Calculated properties

* chalcopyrite As2MgSi [I-42d], neutral Si vacancy (V(Si)), Si-rich: r2SCAN (remark: ends as As on Si's site beside a vacancy of As) formation enthalpy 2.66 eV
* NiS4V2 [C2/m], neutral S vacancy (Vac(S)), site 4i at 0.37 0 0.02, S-rich: r2SCAN formation enthalpy 2.36 eV
* Al5Ba2Mg12 [R-3m], neutral Mg vacancy (V(Mg)), site 18h at 0.16 0.84 0.18, Mg-rich: r2SCAN formation enthalpy 0.93 eV
* Ag3BiSe4 [C2/m], neutral Ag vacancy, site 2a at 0 0 0, Ag-rich: r2SCAN formation enthalpy 0.59 eV
* chalcopyrite CuGaTe2, neutral Te vacancy (V(Te)), Te-rich: r2SCAN+rVV10 formation enthalpy 2.78 eV
* F6MnNb [Fm-3m], neutral F vacancy (V(F)), F-rich: r2SCAN+U formation enthalpy 5.80 eV
* AgAu2Ca6 [Immm], neutral Au vacancy (V(Au)), site 4j at 0.5 0 0.13, Au-rich: r2SCAN formation enthalpy 2.02 eV
* B6Y [Pm-3m], neutral Y vacancy (V(Y)), Y-rich: r2SCAN formation enthalpy 2.38 eV